DFT results

r²SCAN+rVV10 predicts that monoclinic C6H4N2S2 (P21/c) has a magnitude of the S quadrupole coupling constant of 26.0 MHz and a highest nuclear quadrupole resonance frequency of sulfur of 13.5 MHz. r²SCAN+U predicts that monoclinic Zn2NiTeO6 (C2/c) has a magnitude of the Ni quadrupole coupling constant of 1.54 MHz, a highest nuclear quadrupole resonance frequency of nickel of 0.825 MHz, a principal EFG component Vzz at the Te site of 9.16 ×10²¹ V/m² and a quadrupole asymmetry parameter for tellurium of 0.11. r²SCAN+U gives monoclinic ZnNiP4O12 (C2/c) a magnitude of the Ni quadrupole coupling constant of 9.06 MHz and a highest nuclear quadrupole resonance frequency of nickel of 4.59 MHz. r²SCAN+rVV10 predicts that monoclinic Y4SbTe2S (P2/m) has a magnitude of the S quadrupole coupling constant of 1.59 MHz and a highest nuclear quadrupole resonance frequency of sulfur of 0.821 MHz. DFT-r2SCAN predicts that CaPdGe (P-62m) has a magnitude of the Ge quadrupole coupling constant of 31.5 MHz and a highest nuclear quadrupole resonance frequency of germanium of 5.15 MHz. DFT-r2SCAN gives CoNiGa2 (P4/mmm) a magnitude of the Ni quadrupole coupling constant of 2.46 MHz, a highest nuclear quadrupole resonance frequency of nickel of 1.23 MHz, a principal EFG component Vzz at the Ga site of 0.50 ×10²¹ V/m², a quadrupole asymmetry parameter for gallium of 0.00, a magnitude of the Ga quadrupole coupling constant of 2.06 MHz and a highest nuclear quadrupole resonance frequency of gallium of 1.03 MHz. DFT-r2SCAN gives hexagonal BaZnGe (P63/mmc) a magnitude of the Zn quadrupole coupling constant of 31.2 MHz, a highest nuclear quadrupole resonance frequency of zinc of 9.35 MHz, a principal EFG component Vzz at the Ge site of -4.06 ×10²¹ V/m², a quadrupole asymmetry parameter for germanium of 0.00, a magnitude of the Ge quadrupole coupling constant of 19.2 MHz and a highest nuclear quadrupole resonance frequency of germanium of 3.21 MHz. DFT-r2SCAN gives La6CrO12 (R-3) a magnitude of the Cr quadrupole coupling constant of 4.80 MHz and a highest nuclear quadrupole resonance frequency of chromium of 2.40 MHz. DFT-r2SCAN gives tetragonal SrLa2Ta2N6 (I4/mmm) a magnitude of the La quadrupole coupling constant of 73.7 MHz, a highest nuclear quadrupole resonance frequency of lanthanum of 15.8 MHz, a principal EFG component Vzz at the Ta site of 53.2 ×10²¹ V/m², a quadrupole asymmetry parameter for tantalum of 0.00, a magnitude of the Ta quadrupole coupling constant of 4075 MHz and a highest nuclear quadrupole resonance frequency of tantalum of 873 MHz. r²SCAN+rVV10 gives monoclinic RbLiTiTe3 (P21/m) a magnitude of the Li quadrupole coupling constant of 0.024 MHz, a highest nuclear quadrupole resonance frequency of lithium of 0.012 MHz, a principal EFG component Vzz at the Ti site of -1.81 ×10²¹ V/m², a quadrupole asymmetry parameter for titanium of 0.21, a magnitude of the Ti quadrupole coupling constant of 10.8 MHz and a highest nuclear quadrupole resonance frequency of titanium of 2.31 MHz. r²SCAN+rVV10 predicts that RbLaMnS3 (Cmcm) has a magnitude of the La quadrupole coupling constant of 49.1 MHz, a highest nuclear quadrupole resonance frequency of lanthanum of 10.5 MHz, a principal EFG component Vzz at the Mn site of -4.07 ×10²¹ V/m², a quadrupole asymmetry parameter for manganese of 0.41, a magnitude of the Mn quadrupole coupling constant of 32.5 MHz and a highest nuclear quadrupole resonance frequency of manganese of 9.45 MHz. DFT-r2SCAN predicts that BaMgH3F (Cmcm) has a magnitude of the Mg quadrupole coupling constant of 8.92 MHz, a highest nuclear quadrupole resonance frequency of magnesium of 2.63 MHz, a principal EFG component Vzz at the F site of 3.47 ×10²¹ V/m² and a quadrupole asymmetry parameter for fluorine of 0.44.